crystal; symmetry; method; result
tetragonal ordered Ba0.25Sr0.25Ca0.5NiSi; I4mm, No. 107; DFT (r2SCAN); "electronic density of states near the Fermi level (within about 0.4 eV) 0.650 states/eV per atom; highest Gamma-point phonon wavenumber of the calculated cell 357.9 cm-1; ΔE_mix vs. P4mm BaCaNi2Si2 and P4mm SrCaNi2Si2 -1.972 meV atom⁻¹"
trigonal Ru3P2; P-3m1, No. 164; DFT (r2SCAN); calculated band gap Eg 0.00 eV